We ran r²SCANh on Ba3Zr2O7 in I4/mmm (remark: without LO-TO splitting) and found that its maximum zone-center phonon frequency (no LO-TO splitting) is 669 cm⁻¹. When AgCuAl₂Te₄ (silver copper aluminum telluride) in I-4 is calculated with DFT-r2SCAN, the crystal density is 5.26 g/cc, the E_compound − E_competing phases is 7 meV atom⁻¹ and the cohesive energy is 3.30 eV per atom. We ran DFT-r2SCAN on the (111) surface of TiGe2 in Cmcm and found that its specific surface energy is 1.15 J m-2. When Hf₂Te₃ (hafnium telluride) in R-3 is calculated with r²SCAN+rVV10, the shear modulus G is 40 GPa and the E-modulus is 99 GPa. We ran DFT-r2SCAN on W2B in I4/m and found that its ω_log (r2SCAN) is 20.0 meV, its London magnetic penetration depth of the defect-free crystal from r2SCAN is 46 nm, its r2SCAN superconducting coherence length in the clean limit is 77 nm, its spread of SC gap Δ(k) over the FS, r2SCAN is 36 % and its twice the first moment of the Eliashberg function α²F(ω) in r2SCAN is 522 meV². We ran Meep, on r²SCAN on LiMn₂Al₈ intermetallic in Cm and found that its 248 nm extinction ratio as a wire-grid polarizer is 27.0 dB and its pass-axis transmittance of the wire grid at 248 nm is 58 %. When the (001) face of BiCuMg₃₀O₃₂ (bismuth copper magnesium oxide) in P4/mmm is calculated with DFT-r2SCAN, the specific surface energy is 0.75 J m-2. When Sr2AgTaO6 in P21/m is calculated with DFT-r2SCAN, the net spin moment is 0.00 μB per atom.